At the PBEsol ΔSCF on r2SCAN+rVV10 geometries level, a surface F atom (bonded to Hf; 0.4 Å below the adsorbate-free surface's top heavy atom; one of 2 alike) beside intact adsorbed benzotriazole on fluorinated monoclinic HfO2(-111), with 18.3 F per nm² (coverage 0.76 per nm²) (remark: its lab check passed, but had no case like this; the surface is metastable, as it has a lower form; a bond of the surface opens) shows a F 1s core ionization energy (relative to the vacuum level of the surface with no adsorbate, calibrated using one experimental peak) of 691.01 eV.